| Crystal | Symmetry | System | Theory | Remark | Result |
|---|---|---|---|---|---|
| amorphous 1:1:2 indium-gallium-zinc oxide | - | Zn atom (bonded to 4 O at 1.90 to 2.03 Å) (the lower in coupling of 2 such), defect-free, quenched sample 1 | DFT (r2SCAN) | such values missed their lab check; a learned potential made the glass; the sign means little, as η is near 1 | quadrupole coupling C_Q of ⁶⁷Zn 13.9 MHz; field-gradient asymmetry η 0.91 |
| (1̄11)-oriented monoclinic HfO₂ after surface hydroxylation (2.3 × 10¹⁴ terminal and 2.3 × 10¹⁴ bridging OH groups/cm²) | - | O atom (in C6H18HfN3O3; bonded to 2 O) of the adsorbed product of the step O-Hf(NMe2)3* + O3 → O-Hf(NMe2)2(NMeCH2-OOOH)* (earlier: Hf(NMe2)4 binds at O-H and loses NMe2 as HNMe2), coverage 0.76 per nm² | r2SCAN on r2SCAN+rVV10 geometries | the product may have lower forms | Bader charge of O (ground state) -0.05 e |
| antiferrodistortive strontium titanate | - | Cu incorporated on the Ti sublattice (CuTi), charge -1, spin 1, about C1 symmetry, nucleus: Ti with 6 O at 1.87 to 2.04 Å, 3.85 Å from the atom with the most spin, mean of 3 alike | DD-PBE0 on HSE06 geometries | hardly checked against measurements for such a metal; some of the distortion may be the host's own | isotropic ⁴⁷Ti hyperfine coupling a -5.08 MHz; axial ⁴⁷Ti hyperfine coupling b (A∥ = a + 2b) -0.77 MHz |
| amorphous 2:1:1 indium-gallium-zinc oxide | - | O atom (bonded to 2 In, 1 Ga and 1 Zn; 3.28 Å from the defect) at an O vacancy (charge +2; the missing O was bonded to 2 In, 1 Ga and 1 Zn; nearest metals Zn at 2.2 Å, Ga at 2.4 Å, In at 2.4 Å, In at 2.6 Å and Zn at 3.5 Å) | HSE06 on r2SCAN geometries | such values missed their lab check; a learned potential made the glass | quadrupole coupling C_Q of ¹⁷O 4.37 MHz |
| Si0.5Ge0.5(100)-(2×1), with one H on each dimer atom, then modified (H replaced by F: 1.6 per nm²) | - | recoil ejection of SiF from the surface, kick along the outward normal to the group SiF as a whole, which has 3 Si-Ge bonds to the surface and whose Si lies 1.53 Å below the highest atom, 1.22 nm² cell at 0 K | RPBE on r2SCAN geometries | not checked against measurements | frozen-atom removal energy (to take neutral SiF far away with every atom frozen) 4.97 eV |
| WSi₂ (tungsten disilicide) | - | ledge along [11̄0] on the (110)-oriented surface, C11b structure, unreconstructed, one layer high, from the vicinal (2 2 -1) surface with terraces 15.6 Å wide, lowest-energy edge termination in PBEsol at midway chemical potentials, whose least coordinated atom is Si with 5 neighbours, with 1 more Si atom per period than the crystal and its terraces would have | RPBE on rescaled PBEsol geometries | the same calculation in r2SCAN+rVV10 missed its lab check; not converged with the slab's thickness or the k-mesh; the unreconstructed terrace may be unstable against steps | step formation energy per period (chemical potentials midway between the pure elements' limits) -90 meV; step formation energy per length (chemical potentials midway between the pure elements' limits) -19.6 meV/Å; step formation energy per period (W-rich, at pure W's chemical potential) 141 meV; step formation energy per period (Si-rich, at pure Si's chemical potential) -321 meV |
| Si–C bond cleavage by aqueous F⁻ in the low-k organosilicate cluster model Si(OH)F₂-CH₃ | - | 3 further explicit waters, etchant at 1 mol/L, associative path | ωB97M-V/SMD//B3LYP-D4 | this method missed its lab check | Gibbs energy of the reactant complex relative to the separated reactants (25 °C) 21.3 kJ/mol; Gibbs energy of the first transition state relative to the separated reactants (Si-F forms, 25 °C) 24.1 kJ/mol; Gibbs energy of the intermediate relative to the separated reactants (adduct, 25 °C) 13.0 kJ/mol; Gibbs energy of the second transition state relative to the separated reactants (Si-O forms, Si-C breaks and H transfer, 25 °C) 151.5 kJ/mol; Gibbs energy of the product complex relative to the separated reactants (25 °C) -89.8 kJ/mol |
| thermal ALD of IrSi on Si-terminated IrSi(011) (axes b < a < c) from IrCl(CO)3, then SiH4, then H2 | - | doses: 10 Pa for 2 s then 100 Pa for 10 s then 100 Pa for 10 s, with 5 s purges | a mean-field microkinetic model on rev-vdW-DF2 (worse than guessing on published processes) | this model missed its lab check; growth from the precursor alone may be false; the model has no sink for the precursor's carbon, so any that stays limits growth; some by-products' volatility is assumed; no growth of IrSi, with solid SiC favoured; that may be false, as this functional puts deposition too far uphill | net Ir growth per cycle (100 °C) 0.00 atoms/nm²; net Si growth per cycle (100 °C) 0.00 atoms/nm² |
| amorphous Si₃N₄, surface groups: 4.3 NH₂/nm² + 4.3 NH/nm² | - | tricarbonyl(1,3-cyclohexadiene)ruthenium adsorbed, 1.16 nm² cell | transition-state theory on r2SCAN+rVV10 | not checked against measurements; one patch of a glass that a learned potential made; the slab has a lower form | Arrhenius activation energy of molecular desorption (250 °C) 0.69 eV; log10 of the prefactor of molecular desorption in s⁻¹ (250 °C) 17.8; log10 of the rate constant of molecular desorption in s⁻¹ (150 °C) 9.5; log10 of the rate constant of molecular desorption in s⁻¹ (250 °C) 11.1; log10 of the rate constant of molecular desorption in s⁻¹ (350 °C) 12.2; log10 of the rate constant of molecular desorption in s⁻¹ (450 °C) 12.9 |
| ZnO (zinc oxide) | P6₃mc | Fe_Zn at the (0001) I1 stacking fault, charge +1 | DFT (r2SCAN) | - | Bader charge of Fe (on the site nearest the fault plane) 1.74 e; distance from Fe to its nearest atom (on the site nearest the fault plane) 1.9 Å; Bader charge of Fe (far from the fault) 1.74 e; distance from Fe to its nearest atom (far from the fault) 1.9 Å |
| Rh(CH₃CH(CH₂)CH₃)F₂ adsorbed on RhAl(110) terminated by both Al and Rh atoms | - | - | r2SCAN+rVV10//rev-vdW-DF2 | the same calculation in rev-vdW-DF2 missed its lab check | formation energy (against Rh(s), CH4(g), HF(g) and H2(g)) 1.69 eV |
| gaseous GeH(CO) | - | name: carbonylhydridogermanium | ωB97M-V//ωB97X-D3(BJ) | not checked against measurements | adiabatic electron affinity 1.24 eV |
| low-density a-InGaZnO₄ (ρ = 4.75 g/cm³) | - | In atom (bonded to 5 O; 3.93 Å from the defect) at interstitial H (charge +1; as a hydroxyl; nearest metals In at 2.7 Å, In at 2.8 Å, Zn at 2.9 Å, In at 3.2 Å and In at 3.6 Å) | DFT (r2SCAN) | such values missed their lab check, which had only other elements; a learned potential made the glass; includes a lasting rearrangement of the glass | quadrupole coupling C_Q of ¹¹⁵In 223 MHz; field-gradient asymmetry η 0.86 |
| LiTaO3 | R3c | LiNbO3-type structure, in tension along [0001], other stresses relaxed | DFT (r2SCAN) | past the first instability in r2SCAN | distance between the Ta-O neighbours that the load stretches most (at 15% tensile strain) 2.267 Å; distance between the Ta-O neighbours that the load stretches most (at 17.5% tensile strain) 2.317 Å; distance between the Ta-O neighbours that the load stretches most (at 20% tensile strain) 2.370 Å; distance between the Ta-O neighbours that the load stretches most (at 22.5% tensile strain) 2.424 Å; distance between the Ta-O neighbours that the load stretches most (at 25% tensile strain) 2.480 Å; distance between the Ta-O neighbours that the load stretches most (at 27.5% tensile strain) 2.540 Å |
| monoclinic ZrO2 | P21/c | Te on O's site, in its lowest form at each charge | hybrid DFT (HSE06) | not checked against measurements | relaxation volume (charge +2, Fermi level at the valence band top) 18.6 Å³; relaxation volume (charge +2, Fermi level at the conduction band bottom) 17.5 Å³; slope of the formation energy with tensile biaxial strain in the (001) plane (charge +2, Fermi level at the valence band top) -288 meV/%; slope of the formation energy with tensile strain under uniaxial stress along [100] (charge +2, Fermi level at the valence band top) -129 meV/% |
| 4H-silicon carbide | - | Cl incorporated on the C sublattice (ClC), 4H polytype, charge 0, spin 1/2, on the hexagonal site of C, about Cs symmetry, nucleus: Cl with 3 Si at 2.20 to 2.51 Å, part of the defect, 2.51 Å from the atom with the most spin | DD-PBE0 on HSE06 geometries | - | quadrupole coupling eQVzz/h of ³⁵Cl 19.6 MHz; net spin on the atom (in its Voronoi cell) 0.017 electrons |
| W (tungsten) | - | interstitial F atom (Fᵢ), in the lowest form on its migration path | DFT (PBEsol) | this method missed its lab check | relaxation volume 10.9 Å³ |
| GaN (gallium nitride) | - | vacancy-Al pair (VGa–AlGa), charge 0, spin 3/2, about Cs symmetry | PBEsol on HSE06 geometries | - | net spin on all the Al atoms 0.00 electrons; net spin on all the Ga atoms 0.01 electrons; net spin on all the N atoms 2.98 electrons |
| gaseous GaH(NMe2)2 | - | name: bis(dimethylamido)hydridogallium | binary-encounter-Bethe (BEB) theory on Hartree-Fock orbitals with an ωB97M-V threshold | not checked against measurements | total electron-impact ionization cross section at 50 eV 17.4 Å²; total electron-impact ionization cross section at 70 eV 18.6 Å²; total electron-impact ionization cross section at 100 eV 18.3 Å²; total electron-impact ionization cross section at 200 eV 14.8 Å²; total electron-impact ionization cross section at 500 eV 8.90 Å²; total electron-impact ionization cross section at 1000 eV 5.50 Å² |
| the gas-phase dissociation Si(OMe)2(OEt) → Si(OMe)2 + OEt | - | - | ωB97M-V//ωB97X-D3(BJ) | not checked against measurements; a structure keeps a stray imaginary mode | bond dissociation energy at 0 K 2.58 eV |
| RuCp adsorbed on Ru(0001) | - | - | optB88-vdW//rev-vdW-DF2 | the same calculation in rev-vdW-DF2 missed its lab check | formation energy (against Ru(s), CH4(g) and H2(g)) 4.89 eV |
| α-cristobalite SiO₂(101) with a single-silanol density of 4.9 nm⁻² | - | band of the O-H stretch of OH bonded to Si (2 modes per cell) at the reacting site before the step O-H* + Si(nPr)Cl3 → O-Si(nPr)Cl2* + HCl, 1.6 nm² cell | rev-vdW-DF2 | not checked against measurements | infrared intensity (per cell, field normal to the surface) 6.0 km/mol |
| Ta(CH₃)Cl(ads) → TaCl(ads) + CH₃(ads) on Al₃Ta(110) with Al termination | - | - | optB88-vdW//rev-vdW-DF2 | the same calculation in rev-vdW-DF2 missed its lab check; the saddle has no imaginary mode on a rigid slab | activation barrier from the adsorbed reactant 0.75 eV |
| otherwise H-covered Ge(001)-2×1, with one As atom as the first atom's partner in its dimer | - | reaction Cl* + H* → HCl(g) (recombinative desorption) at neighbouring atoms of two dimers in one row (Ge-Cl and Ge-H), no H on As, 2.56 nm² cell | HSE06-D3(BJ)//r2SCAN+rVV10 | r2SCAN+rVV10 missed its lab check on barriers; no saddle was found | activation barrier 2.28 eV |
| H interstitial at the SiO₂/Si₀.₇₅Ge₀.₂₅(110) interface (Si₀.₇₅Ge₀.₂₅ strained to Si) | - | 0.1 Å into the Si0.75Ge0.25 from interface 2, bonded to 2 Si at charge +1, bonded to 1 Si at charge -1 | DFT (r2SCAN) | one site in one model; a metastable level in HSE06; its depth differs with its charge; the same calculation in HSE06 missed its lab check | transition level above valence band of Si0.75Ge0.25 (+1/0) 0.37 eV |
| the gas-phase dissociative ionization e⁻ + GaCl3(NMe3) → GaCl2(NMe3)⁺ + Cl + 2 e⁻ | - | - | PBE0-D3(BJ)//ωB97X-D3(BJ) | not checked against measurements | thermochemical threshold energy at 0 K 10.81 eV |
| gaseous Ge(OH)(hfac)⁻ | - | doublet, anion of: (hexafluoroacetylacetonato)(hydroxo)germanium | ωB97X-D3(BJ) | - | shortest Ge-O distance (center to ligand) 1.831 Å; longest Ge-O distance (center to ligand) 1.938 Å; smallest O-Ge-O angle 91 degrees; largest O-Ge-O angle 96 degrees |
| hexagonal boron nitride | - | Re incorporated on the B sublattice (ReB), with the pure elements as reservoirs | hybrid DFT (HSE06) | a hybrid suits this metal reservoir poorly; not checked against measurements | formation energy with Fermi level at valence band top (charge -2) 17.48 eV |
| reaction of RhCl(PF₃)₂ with N₂H₄ to form Rh(NH₂NH)(PF₃)₂ and HCl in the gas phase | - | - | transition-state theory with Eckart tunneling on ωB97M-V//ωB97X-D3(BJ) | this method missed its lab check on rates; overstated, as the saddle lies below the reactants; the pair may be trapped as a complex | log10 of the reaction probability per collision (100 °C, high-pressure limit) -0.8; log10 of the reaction probability per collision (200 °C, high-pressure limit) -1.4; log10 of the reaction probability per collision (300 °C, high-pressure limit) -2.2; log10 of the reaction probability per collision (400 °C, high-pressure limit) -2.8 |
| amorphous 10:1:1 indium-gallium-zinc oxide | - | In atom (bonded to 4 O at 2.01 to 2.10 Å), defect-free, quenched sample 4 | r2SCAN with semicore states | such values missed their lab check, which had only other elements; a learned potential made the glass | quadrupole coupling C_Q of ¹¹⁵In 370 MHz |
| HfN | Fm-3m | Ta migration by the vacancy mechanism, on Hf's site, paired with a vacancy of Hf | DFT (r2SCAN) | not checked against measurements; activation energies built on it missed their lab check | migration barrier (in all three dimensions) 4.60 eV; top of the highest hop in which the guest moves (above the lowest guest-vacancy pair) 4.60 eV |
| gaseous Hf(NMe2)2(OH)⁺ | - | cation of: bis(dimethylamido)(hydroxo)hafnium | ωB97M-V//ωB97X-D3(BJ) | - | ground-state spin multiplicity 1 |